## Ba3SrRhO6 (R-3c), at 600 K
r2SCAN meta-GGA results
κ_ph: 2.0 W/(m·K)
lattice contribution to thermal conductivity in the isotopically pure limit: 2.0 W/(m·K)
lattice contribution to the thermal conductivity with 100 nm grains: 1.7 W/(m·K)
thermal diffusivity of the lattice: 0.83 mm²/s
ρc_v: 2.39 MJ/(m³ K)
heat-capacity-weighted phonon–phonon linewidth in per cent of frequency: 5.7

## NaSrP (#189), 300 K
r2SCAN+rVV10 results
κ_ph: 3.3 W/(m·K)
lattice contribution to thermal conductivity in the isotopically pure limit: 3.3 W/(m·K)
lattice contribution to the thermal conductivity with 100 nm grains: 2.3 W/(m·K)
thermal diffusivity of the lattice: 2.1 mm²/s
ρc_v: 1.56 MJ/(m³ K)
heat-capacity-weighted phonon–phonon linewidth in per cent of frequency: 1.9

## PtSe4 (P21/c), at 600 K
r2SCAN+rVV10 results
remark: metallic, and in good metals electrons carry most of the heat; the lattice part leaves out scattering by electrons, so may be too high
lattice contribution to the thermal conductivity parallel to a: 0.67 W/(m·K)
κ_L along b: 4.2 W/(m·K)
c-axis lattice thermal conductivity: 3.0 W/(m·K)

## CoGeF6 (R-3), at 300 K
r2SCAN+U results
κ_ph: 6.4 W/(m·K)
lattice contribution to thermal conductivity in the isotopically pure limit: 6.4 W/(m·K)
lattice contribution to the thermal conductivity with 100 nm grains: 4.8 W/(m·K)
thermal diffusivity of the lattice: 2.3 mm²/s
ρc_v: 2.80 MJ/(m³ K)
heat-capacity-weighted phonon–phonon linewidth in per cent of frequency: 2.5

## Sm2SiO4Te (#57), 300 K
r2SCAN meta-GGA results
κ_ph: 2.7 W/(m·K)
lattice contribution to thermal conductivity in the isotopically pure limit: 2.8 W/(m·K)
lattice contribution to the thermal conductivity with 100 nm grains: 2.1 W/(m·K)
thermal diffusivity of the lattice: 1.3 mm²/s
ρc_v: 2.06 MJ/(m³ K)
heat-capacity-weighted phonon–phonon linewidth in per cent of frequency: 1.7

## CaCd2As2 (P-3m1), at 300 K
r2SCAN meta-GGA results
lattice contribution to the thermal conductivity parallel to a: 2.5 W/(m·K)
κ_L along b: 2.5 W/(m·K)
c-axis lattice thermal conductivity: 2.1 W/(m·K)

## GdVO4 (#141), 600 K
r2SCAN meta-GGA results
lattice contribution to the thermal conductivity parallel to a: 3.7 W/(m·K)
κ_L along b: 3.7 W/(m·K)
c-axis lattice thermal conductivity: 4.7 W/(m·K)

## MgSeO4 (Cmce), at 300 K
r2SCAN meta-GGA results
κ_ph: 2.2 W/(m·K)
lattice contribution to thermal conductivity in the isotopically pure limit: 2.2 W/(m·K)
lattice contribution to the thermal conductivity with 100 nm grains: 2.0 W/(m·K)
thermal diffusivity of the lattice: 0.86 mm²/s
ρc_v: 2.57 MJ/(m³ K)
heat-capacity-weighted phonon–phonon linewidth in per cent of frequency: 5.2

## YZn3N3 (#194), 300 K
r2SCAN meta-GGA results
κ_ph: 6.6 W/(m·K)
lattice contribution to thermal conductivity in the isotopically pure limit: 6.8 W/(m·K)
lattice contribution to the thermal conductivity with 100 nm grains: 5.1 W/(m·K)
thermal diffusivity of the lattice: 2.4 mm²/s
ρc_v: 2.75 MJ/(m³ K)
heat-capacity-weighted phonon–phonon linewidth in per cent of frequency: 2.6

## Ba2ZnIrO6 (#225), 600 K
r2SCAN meta-GGA results
κ_ph: 2.2 W/(m·K)
lattice contribution to thermal conductivity in the isotopically pure limit: 2.2 W/(m·K)
lattice contribution to the thermal conductivity with 100 nm grains: 1.9 W/(m·K)
thermal diffusivity of the lattice: 0.74 mm²/s
ρc_v: 2.96 MJ/(m³ K)
heat-capacity-weighted phonon–phonon linewidth in per cent of frequency: 5.8

## CaMg2Ti2O7 (#36), 600 K
r2SCAN meta-GGA results
κ_ph: 2.7 W/(m·K)
lattice contribution to thermal conductivity in the isotopically pure limit: 2.7 W/(m·K)
lattice contribution to the thermal conductivity with 100 nm grains: 2.5 W/(m·K)
thermal diffusivity of the lattice: 0.76 mm²/s
ρc_v: 3.61 MJ/(m³ K)
heat-capacity-weighted phonon–phonon linewidth in per cent of frequency: 7.7

## Cu2Te2O5Br2 (P-4), at 600 K
r2SCAN meta-GGA results
κ_ph: 0.61 W/(m·K)
lattice contribution to thermal conductivity in the isotopically pure limit: 0.61 W/(m·K)
lattice contribution to the thermal conductivity with 100 nm grains: 0.57 W/(m·K)
thermal diffusivity of the lattice: 0.28 mm²/s
ρc_v: 2.17 MJ/(m³ K)
heat-capacity-weighted phonon–phonon linewidth in per cent of frequency: 7.4

## KP4N7 (#62), 600 K
r2SCAN meta-GGA results
κ_ph: 5.0 W/(m·K)
lattice contribution to thermal conductivity in the isotopically pure limit: 5.1 W/(m·K)
lattice contribution to the thermal conductivity with 100 nm grains: 4.2 W/(m·K)
thermal diffusivity of the lattice: 1.7 mm²/s
ρc_v: 2.89 MJ/(m³ K)
heat-capacity-weighted phonon–phonon linewidth in per cent of frequency: 1.9

## BaBi2O6 (P-31m), at 300 K
r2SCAN meta-GGA results
κ_ph: 4.2 W/(m·K)
lattice contribution to thermal conductivity in the isotopically pure limit: 4.2 W/(m·K)
lattice contribution to the thermal conductivity with 100 nm grains: 3.0 W/(m·K)
thermal diffusivity of the lattice: 2.2 mm²/s
ρc_v: 1.92 MJ/(m³ K)
heat-capacity-weighted phonon–phonon linewidth in per cent of frequency: 1.5

## patronite VS4, 600 K
r2SCAN+rVV10 results
κ_ph: 3.3 W/(m·K)
lattice contribution to thermal conductivity in the isotopically pure limit: 3.3 W/(m·K)
lattice contribution to the thermal conductivity with 100 nm grains: 2.7 W/(m·K)
thermal diffusivity of the lattice: 1.7 mm²/s
ρc_v: 1.89 MJ/(m³ K)
heat-capacity-weighted phonon–phonon linewidth in per cent of frequency: 3.0

## AuGeP (C2), at 600 K
r2SCAN meta-GGA results
κ_ph: 12 W/(m·K)
lattice contribution to thermal conductivity in the isotopically pure limit: 12 W/(m·K)
lattice contribution to the thermal conductivity with 100 nm grains: 5.8 W/(m·K)
thermal diffusivity of the lattice: 5.8 mm²/s
ρc_v: 2.01 MJ/(m³ K)
heat-capacity-weighted phonon–phonon linewidth in per cent of frequency: 1.5

## RbV(HPO3)2 (#36), 300 K
r2SCAN+U results
lattice contribution to the thermal conductivity parallel to a: 2.8 W/(m·K)
κ_L along b: 2.9 W/(m·K)
c-axis lattice thermal conductivity: 1.1 W/(m·K)

## GaAlO3 (#33), 300 K
r2SCAN meta-GGA results
κ_ph: 4.4 W/(m·K)
lattice contribution to thermal conductivity in the isotopically pure limit: 4.4 W/(m·K)
lattice contribution to the thermal conductivity with 100 nm grains: 3.4 W/(m·K)
thermal diffusivity of the lattice: 1.5 mm²/s
ρc_v: 2.97 MJ/(m³ K)
heat-capacity-weighted phonon–phonon linewidth in per cent of frequency: 1.7

## La2PN (#13), 600 K
r2SCAN meta-GGA results
κ_ph: 1.7 W/(m·K)
lattice contribution to thermal conductivity in the isotopically pure limit: 1.7 W/(m·K)
lattice contribution to the thermal conductivity with 100 nm grains: 1.3 W/(m·K)
thermal diffusivity of the lattice: 1.0 mm²/s
ρc_v: 1.65 MJ/(m³ K)
heat-capacity-weighted phonon–phonon linewidth in per cent of frequency: 5.1

## YAgCr2O8 (#82), 600 K
r2SCAN meta-GGA results
lattice contribution to the thermal conductivity parallel to a: 1.6 W/(m·K)
κ_L along b: 1.6 W/(m·K)
c-axis lattice thermal conductivity: 1.2 W/(m·K)

## L-Mg2NF, 300 K
r2SCAN meta-GGA results
κ_ph: 15 W/(m·K)
lattice contribution to thermal conductivity in the isotopically pure limit: 15 W/(m·K)
lattice contribution to the thermal conductivity with 100 nm grains: 8.2 W/(m·K)
thermal diffusivity of the lattice: 5.0 mm²/s
ρc_v: 2.94 MJ/(m³ K)
heat-capacity-weighted phonon–phonon linewidth in per cent of frequency: 2.0

## D03 Ta3W (#225), 600 K
r2SCAN meta-GGA results
remark: metallic, and in good metals electrons carry most of the heat; by r2SCAN, their part is 71 W/(m K) at 300 K; the lattice part leaves out scattering by electrons, so may be too high
κ_ph: 28 W/(m·K)
lattice contribution to thermal conductivity in the isotopically pure limit: 28 W/(m·K)
lattice contribution to the thermal conductivity with 100 nm grains: 19 W/(m·K)
thermal diffusivity of the lattice: 12 mm²/s
ρc_v: 2.36 MJ/(m³ K)
heat-capacity-weighted phonon–phonon linewidth in per cent of frequency: 0.36

## NiPdF6 (#148), 300 K
r2SCAN+U results
κ_ph: 13 W/(m·K)
lattice contribution to thermal conductivity in the isotopically pure limit: 13 W/(m·K)
lattice contribution to the thermal conductivity with 100 nm grains: 8.6 W/(m·K)
thermal diffusivity of the lattice: 4.4 mm²/s
ρc_v: 2.86 MJ/(m³ K)
heat-capacity-weighted phonon–phonon linewidth in per cent of frequency: 1.9

## Sr4SeS3 (#123), 600 K
r2SCAN+rVV10 results
lattice contribution to the thermal conductivity parallel to a: 4.6 W/(m·K)
κ_L along b: 4.6 W/(m·K)
c-axis lattice thermal conductivity: 3.4 W/(m·K)

## orthorhombic YFeO3 (Pnma), at 600 K
r2SCAN+U results
lattice contribution to the thermal conductivity parallel to a: 3.0 W/(m·K)
κ_L along b: 3.0 W/(m·K)
c-axis lattice thermal conductivity: 3.1 W/(m·K)

## Sr3Cr(BO3)3 (#148), 600 K
r2SCAN+U results
κ_ph: 1.8 W/(m·K)
lattice contribution to thermal conductivity in the isotopically pure limit: 1.9 W/(m·K)
lattice contribution to the thermal conductivity with 100 nm grains: 1.6 W/(m·K)
thermal diffusivity of the lattice: 0.60 mm²/s
ρc_v: 3.07 MJ/(m³ K)
heat-capacity-weighted phonon–phonon linewidth in per cent of frequency: 3.8

## 2H-MoTe2, 600 K
r2SCAN+rVV10 results
κ_ph: 8.8 W/(m·K)
lattice contribution to thermal conductivity in the isotopically pure limit: 9.1 W/(m·K)
lattice contribution to the thermal conductivity with 100 nm grains: 5.7 W/(m·K)
thermal diffusivity of the lattice: 5.5 mm²/s
ρc_v: 1.59 MJ/(m³ K)
heat-capacity-weighted phonon–phonon linewidth in per cent of frequency: 0.86

## Mg3VO4 (#65), 300 K
r2SCAN+U results
lattice contribution to the thermal conductivity parallel to a: 31 W/(m·K)
κ_L along b: 28 W/(m·K)
c-axis lattice thermal conductivity: 36 W/(m·K)

## CuInS2 (#33), 300 K
r2SCAN meta-GGA results
κ_ph: 8.1 W/(m·K)
lattice contribution to thermal conductivity in the isotopically pure limit: 8.2 W/(m·K)
lattice contribution to the thermal conductivity with 100 nm grains: 3.4 W/(m·K)
thermal diffusivity of the lattice: 4.5 mm²/s
ρc_v: 1.79 MJ/(m³ K)
heat-capacity-weighted phonon–phonon linewidth in per cent of frequency: 1.8
measured: CuInS2 (chalcopyrite, I-42d): thermal conductivity 0.037 W/(cm K), or 3.7 W/(m K)

## Sc4Te5S (#12), 600 K
r2SCAN+rVV10 results
remark: metallic, and in good metals electrons carry most of the heat; the lattice part leaves out scattering by electrons, so may be too high
lattice contribution to the thermal conductivity parallel to a: 1.1 W/(m·K)
κ_L along b: 1.8 W/(m·K)
c-axis lattice thermal conductivity: 0.85 W/(m·K)

## Ba3SeS2 (#164), 600 K
r2SCAN+rVV10 results
κ_ph: 2.3 W/(m·K)
lattice contribution to thermal conductivity in the isotopically pure limit: 2.3 W/(m·K)
lattice contribution to the thermal conductivity with 100 nm grains: 1.7 W/(m·K)
thermal diffusivity of the lattice: 1.9 mm²/s
ρc_v: 1.22 MJ/(m³ K)
heat-capacity-weighted phonon–phonon linewidth in per cent of frequency: 4.6

## Rb2YPuO6 (#225), 300 K
r2SCAN meta-GGA results
κ_ph: 6.8 W/(m·K)
lattice contribution to thermal conductivity in the isotopically pure limit: 6.8 W/(m·K)
lattice contribution to the thermal conductivity with 100 nm grains: 4.9 W/(m·K)
thermal diffusivity of the lattice: 3.0 mm²/s
ρc_v: 2.24 MJ/(m³ K)
heat-capacity-weighted phonon–phonon linewidth in per cent of frequency: 1.6